Calculated properties

S₃SbZn in C2/m, No. 12
functional: r²SCAN+D3(BJ)
density: 4.069 g/cm³
mean distance to the nearest neighbour: 2.367 Å
lattice constant a: 6.316 Å
lattice constant b: 12.51 Å
lattice constant c: 6.021 Å
β of the conventional cell: 103.5 °